{"compound": "CHNH adsorbed on Ru(10-15)", "method": "rev-vdW-DF2", "shortest adsorbate-to-substrate C–Ru bond distance [Å]": 2.10, "shortest adsorbate-to-substrate H–Ru bond distance [Å]": 1.93, "shortest adsorbate-to-substrate N–Ru bond distance [Å]": 2.12, "internal C-H bond length of the adsorbate [Å]": 1.18, "internal C-N bond length of the adsorbate [Å]": 1.42, "internal N-H bond length of the adsorbate [Å]": 1.03}